Calculated properties

[r2SCAN meta-GGA] La2ZrAg in P4/mmm: Zr quadrupolar coupling constant C_Q (absolute value) = 28.8 MHz, highest-frequency Zr NQR line = 8.64 MHz, silver electric field gradient (V_zz) = -1.91 ×10²¹ V/m², (V_xx − V_yy)/V_zz at the Ag site = 0.00
[r2SCAN meta-GGA] NaLa₂PtO₆ in P2₁/c, monoclinic: La quadrupolar coupling constant C_Q (absolute value) = 48.1 MHz, highest-frequency La NQR line = 10.3 MHz
[r2SCAN meta-GGA] Ti₃Ir₂CuGa₂Al in Amm2, orthorhombic: Ga quadrupolar coupling constant C_Q (absolute value) = 25.7 MHz, highest-frequency Ga NQR line = 13.7 MHz, aluminum electric field gradient (V_zz) = 1.91 ×10²¹ V/m², (V_xx − V_yy)/V_zz at the Al site = 0.69, Al quadrupolar coupling constant C_Q (absolute value) = 6.78 MHz, highest-frequency Al NQR line = 1.89 MHz
[r²SCAN+U] CsBaFe₃F₁₂ in C2/c, monoclinic: Ba quadrupolar coupling constant C_Q (absolute value) = 56.8 MHz, highest-frequency Ba NQR line = 28.5 MHz
[r²SCAN+rVV10] Rb₅NaAs₂ in P6₃/mmc, hexagonal: As quadrupolar coupling constant C_Q (absolute value) = 18.7 MHz, highest-frequency As NQR line = 9.36 MHz
[r2SCAN meta-GGA] BaCu₂GaAl₂ in Cmcm, orthorhombic: Cu quadrupolar coupling constant C_Q (absolute value) = 8.83 MHz, highest-frequency Cu NQR line = 4.63 MHz, gallium electric field gradient (V_zz) = -3.88 ×10²¹ V/m², (V_xx − V_yy)/V_zz at the Ga site = 0.35, Ga quadrupolar coupling constant C_Q (absolute value) = 16.0 MHz, highest-frequency Ga NQR line = 8.18 MHz
[r2SCAN meta-GGA] VCoB₂ in Pnma, orthorhombic: Co quadrupolar coupling constant C_Q (absolute value) = 20.5 MHz, highest-frequency Co NQR line = 4.39 MHz
[r2SCAN meta-GGA] CaLaCo4Si2 in P-6m2: La quadrupolar coupling constant C_Q (absolute value) = 98.9 MHz, highest-frequency La NQR line = 21.2 MHz, silicon electric field gradient (V_zz) = 5.35 ×10²¹ V/m², (V_xx − V_yy)/V_zz at the Si site = 0.00
[r2SCAN meta-GGA] BaTiIrO₆ in P312, trigonal: Ti quadrupolar coupling constant C_Q (absolute value) = 4.68 MHz, highest-frequency Ti NQR line = 1.00 MHz, oxygen electric field gradient (V_zz) = 6.74 ×10²¹ V/m², (V_xx − V_yy)/V_zz at the O site = 0.29, O quadrupolar coupling constant C_Q (absolute value) = 4.17 MHz, highest-frequency O NQR line = 1.23 MHz
[r2SCAN meta-GGA] La₃Ru₂Pd in P4/mmm, tetragonal: Pd quadrupolar coupling constant C_Q (absolute value) = 5.37 MHz, highest-frequency Pd NQR line = 1.61 MHz
[r2SCAN meta-GGA] Ca₈Mg₂Zn in C2/m, monoclinic: Zn quadrupolar coupling constant C_Q (absolute value) = 9.62 MHz, highest-frequency Zn NQR line = 2.66 MHz
[r2SCAN meta-GGA] MgZrAgIn in Pmmm, orthorhombic: In quadrupolar coupling constant C_Q (absolute value) = 300 MHz, highest-frequency In NQR line = 49.9 MHz
[r2SCAN meta-GGA] SrIn₂Al₂ in I4/mmm, tetragonal: Al quadrupolar coupling constant C_Q (absolute value) = 5.73 MHz, highest-frequency Al NQR line = 1.72 MHz
[r2SCAN meta-GGA] HfCrB₄ in Pbam, orthorhombic: Cr quadrupolar coupling constant C_Q (absolute value) = 8.51 MHz, highest-frequency Cr NQR line = 4.75 MHz
[r2SCAN meta-GGA] CsK₂In₃F₁₂ in R-3m, rhombohedral: K quadrupolar coupling constant C_Q (absolute value) = 1.70 MHz, highest-frequency K NQR line = 0.849 MHz, indium electric field gradient (V_zz) = -13.1 ×10²¹ V/m², (V_xx − V_yy)/V_zz at the In site = 0.00, In quadrupolar coupling constant C_Q (absolute value) = 244 MHz, highest-frequency In NQR line = 40.6 MHz
[r²SCAN+rVV10] Tl2USe2S2 in Immm: S quadrupolar coupling constant C_Q (absolute value) = 2.31 MHz, highest-frequency S NQR line = 1.19 MHz
[r2SCAN meta-GGA] MgAu₇Ga₂Bi₂ in C2/m, monoclinic: Ga quadrupolar coupling constant C_Q (absolute value) = 28.2 MHz, highest-frequency Ga NQR line = 14.2 MHz, bismuth electric field gradient (V_zz) = -15.7 ×10²¹ V/m², (V_xx − V_yy)/V_zz at the Bi site = 0.96, Bi quadrupolar coupling constant C_Q (absolute value) = 161 MHz, highest-frequency Bi NQR line = 24.6 MHz
[r2SCAN meta-GGA] stannite copper zinc silicon sulfide: S quadrupolar coupling constant C_Q (absolute value) = 16.4 MHz, highest-frequency S NQR line = 8.47 MHz
[r²SCAN+U+rVV10] CoMn₂O₆ in P-31m, trigonal: Mn quadrupolar coupling constant C_Q (absolute value) = 18.2 MHz, highest-frequency Mn NQR line = 5.45 MHz, oxygen electric field gradient (V_zz) = 3.88 ×10²¹ V/m², (V_xx − V_yy)/V_zz at the O site = 0.89, O quadrupolar coupling constant C_Q (absolute value) = 2.40 MHz, highest-frequency O NQR line = 0.646 MHz
[r²SCAN+U] K3Cu2ZnF9 in C2: Zn quadrupolar coupling constant C_Q (absolute value) = 2.14 MHz, highest-frequency Zn NQR line = 0.565 MHz
[r²SCAN+rVV10] CsInP in C2/m, monoclinic: In quadrupolar coupling constant C_Q (absolute value) = 88.9 MHz, highest-frequency In NQR line = 13.5 MHz, phosphorus electric field gradient (V_zz) = -2.79 ×10²¹ V/m², (V_xx − V_yy)/V_zz at the P site = 0.59
[r²SCAN+rVV10] C₁₂H₁₀F₁₃IN₂S in P-1, triclinic: I quadrupolar coupling constant C_Q (absolute value) = 99.2 MHz, highest-frequency I NQR line = 28.1 MHz
[r2SCAN meta-GGA] SrScIn₄O₈ in R3m, rhombohedral: Sc quadrupolar coupling constant C_Q (absolute value) = 14.6 MHz, highest-frequency Sc NQR line = 3.14 MHz
[r2SCAN meta-GGA] NbCo₃Ga₂ in P4/mmm, tetragonal: Ga quadrupolar coupling constant C_Q (absolute value) = 7.68 MHz, highest-frequency Ga NQR line = 3.84 MHz